Simulation summary

r2SCAN+rVV10 run on SiH3(NMe2) adsorbed on α-cristobalite SiO2(101) with 4.9 Si-CH3 per nm², adsorbed without dissociation, 0.61/nm² (remark: not checked against measurements) finished: adsorption energy, negative when adsorption is favourable = -0.34 eV